Simulation summary

At the r2SCAN ΔSCF level, an O atom (neighbours Zn at 2.00 Å (which has 4 O), In at 2.03 Å (5 O), In at 2.23 Å (6 O), In at 2.39 Å (6 O); 2.11 Å from the defect) at an O vacancy (charge +2; the missing O was bonded to 4 In; nearest metals In at 1.8 Å, In at 2.4 Å, In at 2.9 Å, In at 3.0 Å and Zn at 3.2 Å) in non-crystalline In-Zn oxide of metal composition In:Zn = 5:1 (remark: not checked against measurements; a learned potential made the glass; without the cell's charged background, about 0.2 eV higher per unit of positive charge) shows a XPS chemical shift ΔEb of the O 1s level relative to its mean in the defect-free film of 0.28 eV.